DFT results

amorphous InGaZnO4 (cooled at 270 K/ps), O atom (bonded to 2 In and 1 Ga; 3.72 Å from the defect) at an O vacancy holding one H (charge +1; as H on metal; the missing O was bonded to 1 In, 1 Ga and 1 Zn; nearest metals Ga at 2.0 Å, In at 2.1 Å, Zn at 2.7 Å, In at 3.1 Å and Ga at 3.4 Å) by LAK on r2SCAN geometries (remark: such values missed their lab check; a learned potential made the glass) => ¹⁷O C_Q 4.89 MHz
amorphous 2:1:3 indium-gallium-zinc oxide, O atom (bonded to 2 Ga and 2 Zn; to 1 Ga and 2 Zn without the defect; 2.65 Å from the defect) at interstitial H (charge -1; as H on metal; nearest metals Ga at 1.6 Å, Ga at 2.0 Å, Zn at 2.6 Å, Zn at 3.1 Å and In at 3.3 Å) by HSE06 on r2SCAN geometries (remark: such values missed their lab check; a learned potential made the glass; usually not the lowest form at this charge) => ¹⁷O C_Q 3.48 MHz